First-principles data

| Compound | System | Method | Remark | Result |
|---|---|---|---|---|
| α-cristobalite SiO2(101) slab with single (Q3) silanols at a coverage of 4.9 nm⁻² | surface O atom (bonded to Si, and to Hf of the adsorbate; 0.4 Å below the adsorbate-free surface's top heavy atom) beside the adsorbed product of the step O-H* + Hf(NEtMe)4 → O-Hf(NEtMe)3* + HNEtMe, surface coverage 0.61 nm⁻² | r²SCAN+rVV10 | the product may have lower forms | bond length O-Si 1.59 Å; bond length O-Hf (to the adsorbate) 1.99 Å |
| a-InGaZnO4 obtained at a quenching rate of 270 K ps⁻¹ | 12 O atoms (those within 4 Å of the defect) at an O vacancy holding one H (charge -1; as H on metal; the missing O was bonded to 2 In and 2 Zn; nearest metals Zn at 1.9 Å, In at 2.0 Å, In at 2.5 Å, Zn at 2.8 Å and In at 3.5 Å) | r²SCAN | not checked against measurements; a learned potential made the glass; metals trap two of the electrons, and in HSE06 such forms are almost never as stable as charge +1; includes a lasting rearrangement of the glass; without the cell's charged background, about 0.2 eV higher per unit of positive charge | mean initial-state O 1s binding-energy shift (relative to the same atoms without the defect) -0.11 eV |